We ran r2SCAN ΔSCF on r2SCAN+rVV10 geometries on a surface O atom (bonded to H and 2 Zn; accepting an H bond from O; 0.3 Å above the adsorbate-free surface's top heavy atom) beside reacted HBr (split into Br (on Zn) and H (on O)) on ZnO(0001) (wurtzite, hydroxylated, 5.6 bridging OH/nm²) (θ = 0.92 nm⁻²) (remark: its lab check passed, but had no case like this; the slab has an unscreened polarization field; other products may be lower) and found that its O 1s XPS shift due to final-state effects, measured from the substrate's own peak is 1.14 eV.